Compound & Space group & Case & expt. & Method & Remark & Result \\
\hline
rhombohedral Y₂CI₂ & R3̄m & - & - & rVV10 & - & hole mass (harmonic mean over directions) 0.432 m_e; shear modulus (Hill average) 22.28 GPa; Young's modulus (Hill average) 56.40 GPa; elastic constant C11 114.1 GPa; elastic constant C12 33.28 GPa \\
orthorhombic In₂Te(010) & Cmcm & 19.4 Å film & - & r2SCAN meta-GGA & - & surface energy 0.34 J/m² \\
hexagonal SnSSe & P6₃mc & freestanding sheet, 2 layers & - & DFT-LDA & - & mean electron mass 0.33 electron masses \\
rhombohedral YZr₂Ni₉ & R3̄m & - & - & DFT-LDA & doubtful: it includes the strain energy of another functional's geometry & energy of formation -0.45 eV per atom \\
monoclinic Pb₄SnSSe₄ & C2/m & - & - & optB88-vdW & doubtful & hole mass (harmonic mean over directions) 0.115 m_e \\
monoclinic Ba₂HfTe₄ & P2₁/m & vanadium incorporated on the Hf sublattice, 1 in 4 & - & DFT-LDA & - & net spin moment of the cell 1 μB; largest spin moment on one atom 1.019 μB \\
hexagonal NbNi₂Al & P6₃/mmc & Ga incorporated on the Al sublattice (GaAl), 1 in 8 & - & r2SCAN meta-GGA & - & density of states within about 0.4 eV of the Fermi level 0.529 states/eV per atom \\
triclinic RbICl & P1̄ & Cs incorporated on the Rb sublattice (CsRb), 1 in 10 & - & DFT (PBEsol) & - & substitution energy -0.11 eV \\
MgScCuZn & F-43m & neutral Mg-on-Cu antisite, 32-atom cell, from the pure elements & - & r2SCAN meta-GGA & - & defect formation energy 0.57 eV \\
tetragonal CrCuAl & P4/nmm & neutral Al antisite on the Cu site (AlCu), 24-atom cell & - & DFT-LDA & - & density of states within about 0.4 eV of the Fermi level 0.503 states/eV per atom \\
monoclinic Sr₂YSbO₆(010) & P2₁/c & 5.9 Å film & - & SG4 & - & ionization potential 4.73 eV \\
cubic HfS₂ & Fd3̄m & - & HfS2 (P-3m1): bulk modulus = 31.9 GPa & DFT (PBEsol) & - & bulk modulus 45 GPa \\
tetragonal BaPt₂P & I4₁/amd & As incorporated on the P sublattice (AsP), 1 in 8 & - & DFT (PBEsol) & - & substitution energy 0.62 eV \\
Sc4InAl2N7 & R-3m & Zn substituting for Al, 25% Zn & - & DFT (PBEsol) & doubtful & net spin moment of the cell 0.294 μB; largest spin moment on one atom 0.136 μB \\
tetragonal Fe₈Pt & I4/mmm & - & - & r2SCAN+SOC & - & net moment 2.44 μB per atom \\
orthorhombic Ge₇C & Pmm2 & - & - & AM05 & - & density of states within about 0.4 eV of the Fermi level 0.090 states/eV per atom \\